monoclinic hafnium(IV) oxide (P2$_{1}$/c, No. 14), F-S pair (F$_{O}$–S$_{O}$), in its lowest form at each charge
functional: DD-r2SCAN
remark: not checked against measurements
lowest diagonal component of the elastic dipole tensor in its principal axes, for charge state +1 and a Fermi level at the valence band edge (positive if it swells the crystal): -3.0 eV
P$_{2}$ (principal elastic dipole components ordered P$_{1}$ ≤ P$_{2}$ ≤ P$_{3}$, positive = expansive), q = +1, E$_{F}$ = E$_{VBM}$: 9.0 eV
P$_{1}$ in the +1 charge state for E$_{F}$ = E$_{v}$ (elastic dipole principal values ordered P$_{1}$ ≥ P$_{2}$ ≥ P$_{3}$, positive for dilatation of the crystal): 20.2 eV

Sb$_{2}$Te$_{3}$ (diantimony tritelluride), tellurium recoil atom, tetradymite structure, bonded to 6 Sb, 140-atom cell at 0 K, at r2SCAN+rVV10's lattice, kicked about 3° off [10-10], 36° from pointing at a bonded neighbour, on a line that passes 1.9 Å from the Sb atom 2.6 Å ahead, one trajectory after a recoil of 10.9 eV
functional: r2SCAN
remark: not checked against measurements
stored energy E$_{stored}$ of the displacement damage after structural relaxation: 1.12 eV

the reaction chd* → cyclo[CH2CHCHCHCHCH]* + H* on Rh(111) precovered with 3.0 PF3 per nm², 1.01 nm² cell, chd: 1,3-cyclohexadiene
functional: optB88-vdW//rev-vdW-DF2
remark: the same calculation in rev-vdW-DF2 missed its lab check on clean surfaces' barriers; the saddle is mainly another motion than the bond's breaking
activation energy from the adsorbed reactant: 0.39 eV

intermediate of the gas-phase ligand exchange Ti(CH3)2Cp2 + AlH3 → TiH(CH3)2Cp + AlH2Cp, singlet, with both the old and the new bonds
functional: ωB97X-D3(BJ)
Al–C separation for the bond created by the reaction: 2.13 Å
Mayer bond index of the Al-C bond that the reaction creates: 0.82

Pca2₁ HfO$_{2}$ with Ba on 3.12% and W on 3.12% of the cation sites, stress-free, one quasi-random Hf30BaWO64 cell, single domain, axis 1 the long one and 3 along the polarization as counted from fluorite
functional: LDA
remark: not checked against measurements
elastic modulus C11: 380 GPa
elastic modulus C22: 394 GPa
elastic modulus C33: 361 GPa
elastic modulus C23: 139 GPa
elastic modulus C13: 118 GPa
elastic modulus C12: 158 GPa

gaseous SiMe2Et, name: ethyldimethylsilicon
functional: G0W0@ωB97X-D3(BJ)//ωB97X-D3(BJ)
remark: not checked against measurements
binding energy of occupied level 7, counted from the highest, with levels of like energy grouped: 14.2 eV
binding energy of occupied level 8, counted from the highest, with levels of like energy grouped: 14.5 eV
binding energy of occupied level 9, counted from the highest, with levels of like energy grouped: 15.3 eV
binding energy of occupied level 10, counted from the highest, with levels of like energy grouped: 15.5 eV
binding energy of occupied level 11, counted from the highest, with levels of like energy grouped: 15.9 eV
binding energy of occupied level 12, counted from the highest, with levels of like energy grouped: 20.3 eV

α-cristobalite SiO2(101) with 4.9 single silanols per nm², band of the C-C stretch of CH3 bonded to C (mixed with the N-C stretch of CH2 bonded to C and N; the lower in wavenumber of 2 such; one mode per cell) at the reacting site after the step O-H* + Hf(NEtMe)4 → O-Hf(NEtMe)3* + HNEtMe, 1.6 nm² cell
functional: rev-vdW-DF2
remark: such values missed their lab check in r2SCAN+rVV10; the product may have lower forms
harmonic wavenumber: 864 1/cm

reaction C2* → 2 C* on Ru/Si-terminated CsCl-type RuSi(110) precovered with 12.3 Si per nm², 0.97 nm² cell
functional: r2SCAN+rVV10//rev-vdW-DF2
remark: not checked against measurements; the surface itself rearranges
ΔE$_{rxn}$ (species adsorbed separately): -0.05 eV

hydroxylated α-Al$_{2}$O$_{3}$(0001) surface with 15.3 bridging OH groups per nm², C atom (in a molecule with no bond to the surface; bonded to O and Ru; one of 3 alike) of intact adsorbed tricarbonyl(2,3-dimethylbutadiene)ruthenium, coverage 0.73 per nm²
functional: HSE06 ΔSCF on r2SCAN+rVV10 geometries
remark: not checked against measurements
core-level C 1s binding-energy shift (relative to C bonded to O and Ru in gaseous Ru(dmbd)(CO)3): -1.21 eV

wurtzite ZnO with Cd on 8.33% of the cation sites, (0001) film at -3% biaxial strain, one quasi-random Zn44Cd4O48 cell, lowest unconstrained path found for polarization reversal in 48 formula units
functional: r2SCAN
remark: not checked against measurements
energy barrier to polarisation reversal, ΔE$_{b}$: 68.6 meV per formula unit

bare bixbyite Y2O3(111), reacted HBr (split into Br (on Y) and H (on O)), coverage 0.52 per nm²
functional: r2SCAN on r2SCAN+rVV10 geometries
remark: other products may be lower
adsorption-induced vacuum level shift ΔE$_{vac}$ (relative to the surface without adsorbate): 0.11 eV

zincite (zinc monoxide), Pt-for-Zn substitution (Pt$_{Zn}$), charge -1, 1 unpaired electron, Pt relaxed off the site
functional: HSE06
smallest eigenvalue of the on-site force-constant matrix of Pt: 6.6 eV/Å²
Pt self-force constant in the principal direction of intermediate stiffness: 8.3 eV/Å²
Pt self-force constant along the stiffest principal axis: 22.4 eV/Å²